substitutional Mn on the Al site at the Al₃Sc(111)/Ti(0001) coincidence interface (Γ = 1/0.87 atoms/nm², 1:4 interface supercell, twisted by 0°, Ti lattice strained -1.6% and -1.6%) was studied in r2SCAN (remark: not checked against measurements; an idealized interface, with no sites tried inside the Ti; the conductor would break within itself first), where its free-surface segregation energy from a substitutional site in bulk Al3Sc (negative if bound) (solute on the Al3Sc fracture surface) equals 0.22 eV.